{"compound": "TmPd2Ge", "space_group": "Pnma", "method": "r2SCAN meta-GGA", "mean Bader basin volume (Tm) [Å³]": 15.2, "mean Bader basin volume (Pd) [Å³]": 19.8, "mean Bader basin volume (Ge) [Å³]": 16.0}
{"compound": "Ni7Rh2Cu", "space_group": "P-1", "method": "r2SCAN meta-GGA", "mean Bader basin volume (Ni) [Å³]": 10.7, "mean Bader basin volume (Rh) [Å³]": 14.4, "mean Bader basin volume (Cu) [Å³]": 10.4}
{"compound": "TeO3", "space_group": "P6322", "method": "r2SCAN meta-GGA", "mean Bader basin volume (Te) [Å³]": 8.4, "mean Bader basin volume (O) [Å³]": 11.8}
{"compound": "K3Cu2PdBr9", "space_group": "P-3m1", "method": "r2SCAN+U+rVV10", "mean Bader basin volume (K) [Å³]": 22.3, "mean Bader basin volume (Cu) [Å³]": 11.8, "mean Bader basin volume (Pd) [Å³]": 15.2, "mean Bader basin volume (Br) [Å³]": 32.8}
{"compound": "VMo3Cr4", "space_group": "Pmmm", "method": "r2SCAN meta-GGA", "mean Bader basin volume (V) [Å³]": 11.1, "mean Bader basin volume (Mo) [Å³]": 16.2, "mean Bader basin volume (Cr) [Å³]": 12.0}
{"compound": "CeCd", "space_group": "P4/mmm", "method": "r2SCAN meta-GGA", "mean Bader basin volume (Ce) [Å³]": 26.1, "mean Bader basin volume (Cd) [Å³]": 32.5}
{"compound": "TlAsTeO6", "space_group": "P312", "method": "r2SCAN meta-GGA", "mean Bader basin volume (Tl) [Å³]": 32.2, "mean Bader basin volume (As) [Å³]": 6.1, "mean Bader basin volume (Te) [Å³]": 8.9, "mean Bader basin volume (O) [Å³]": 14.8}
{"compound": "CsRb2SrCl5", "space_group": "Immm", "method": "r2SCAN+rVV10", "mean Bader basin volume (Cs) [Å³]": 43.0, "mean Bader basin volume (Rb) [Å³]": 28.9, "mean Bader basin volume (Sr) [Å³]": 17.4, "mean Bader basin volume (Cl) [Å³]": 38.0}
{"compound": "CsCdIn2Cl5", "space_group": "I4/mcm", "method": "r2SCAN+rVV10", "mean Bader basin volume (Cs) [Å³]": 34.7, "mean Bader basin volume (Cd) [Å³]": 19.1, "mean Bader basin volume (In) [Å³]": 28.5, "mean Bader basin volume (Cl) [Å³]": 30.9}
{"compound": "KAgSe", "space_group": "P4/nmm", "method": "r2SCAN+rVV10", "mean Bader basin volume (K) [Å³]": 21.4, "mean Bader basin volume (Ag) [Å³]": 20.2, "mean Bader basin volume (Se) [Å³]": 34.5}
{"compound": "La2RhAgZn", "space_group": "P21/m", "method": "r2SCAN meta-GGA", "mean Bader basin volume (La) [Å³]": 24.7, "mean Bader basin volume (Rh) [Å³]": 24.5, "mean Bader basin volume (Ag) [Å³]": 29.9, "mean Bader basin volume (Zn) [Å³]": 18.8}
{"compound": "BaNpO4(OH)·H2O", "space_group": "P-1", "method": "r2SCAN meta-GGA", "mean Bader basin volume (Ba) [Å³]": 24.3, "mean Bader basin volume (Np) [Å³]": 13.8, "mean Bader basin volume (O) [Å³]": 16.4, "mean Bader basin volume (H) [Å³]": 2.1}
{"compound": "CoRh2Pt", "space_group": "P4/mmm", "method": "r2SCAN meta-GGA", "mean Bader basin volume (Co) [Å³]": 10.0, "mean Bader basin volume (Rh) [Å³]": 14.1, "mean Bader basin volume (Pt) [Å³]": 16.4}
{"compound": "Ra2YRuO6", "space_group": "Fm-3m", "method": "r2SCAN meta-GGA", "mean Bader basin volume (Ra) [Å³]": 24.8, "mean Bader basin volume (Y) [Å³]": 11.9, "mean Bader basin volume (Ru) [Å³]": 9.8, "mean Bader basin volume (O) [Å³]": 13.2}
{"compound": "Sc2Zr2BiAs", "space_group": "I4mm", "method": "r2SCAN meta-GGA", "mean Bader basin volume (Sc) [Å³]": 13.1, "mean Bader basin volume (Zr) [Å³]": 19.3, "mean Bader basin volume (Bi) [Å³]": 36.9, "mean Bader basin volume (As) [Å³]": 30.5}
{"compound": "MgNiAl4O8", "space_group": "R3m", "method": "r2SCAN+U", "mean Bader basin volume (Mg) [Å³]": 4.8, "mean Bader basin volume (Ni) [Å³]": 8.2, "mean Bader basin volume (Al) [Å³]": 3.4, "mean Bader basin volume (O) [Å³]": 13.1}
{"compound": "Y3In3USe8", "space_group": "R-3m", "method": "r2SCAN+rVV10", "mean Bader basin volume (Y) [Å³]": 15.3, "mean Bader basin volume (In) [Å³]": 29.7, "mean Bader basin volume (U) [Å³]": 20.6, "mean Bader basin volume (Se) [Å³]": 35.7}
{"compound": "Ca2CuAuAs2", "space_group": "P-6m2", "method": "r2SCAN meta-GGA", "mean Bader basin volume (Ca) [Å³]": 13.8, "mean Bader basin volume (Cu) [Å³]": 18.4, "mean Bader basin volume (Au) [Å³]": 25.9, "mean Bader basin volume (As) [Å³]": 27.8}
{"compound": "C16H18Br2Sn", "space_group": "P21", "method": "r2SCAN+rVV10", "mean Bader basin volume (Sn) [Å³]": 18.5, "mean Bader basin volume (C) [Å³]": 11.1, "mean Bader basin volume (H) [Å³]": 7.0, "mean Bader basin volume (Br) [Å³]": 40.9}
{"compound": "SrGe4O9", "space_group": "P321", "method": "r2SCAN meta-GGA", "mean Bader basin volume (Sr) [Å³]": 18.7, "mean Bader basin volume (Ge) [Å³]": 7.0, "mean Bader basin volume (O) [Å³]": 14.6}
{"compound": "BaNi5Ga3", "space_group": "Cmcm", "method": "r2SCAN meta-GGA", "mean Bader basin volume (Ba) [Å³]": 24.4, "mean Bader basin volume (Ni) [Å³]": 14.3, "mean Bader basin volume (Ga) [Å³]": 15.1}
{"compound": "GeSeF", "space_group": "C2/m", "method": "r2SCAN+rVV10", "mean Bader basin volume (Ge) [Å³]": 15.8, "mean Bader basin volume (Se) [Å³]": 34.1, "mean Bader basin volume (F) [Å³]": 18.1}
{"compound": "W2Be17", "space_group": "R-3m", "method": "r2SCAN meta-GGA", "mean Bader basin volume (W) [Å³]": 21.8, "mean Bader basin volume (Be) [Å³]": 3.4}
{"compound": "HgIn2ZrBr6", "space_group": "R3", "method": "r2SCAN+rVV10", "mean Bader basin volume (Hg) [Å³]": 46.8, "mean Bader basin volume (In) [Å³]": 29.9, "mean Bader basin volume (Zr) [Å³]": 12.8, "mean Bader basin volume (Br) [Å³]": 38.4}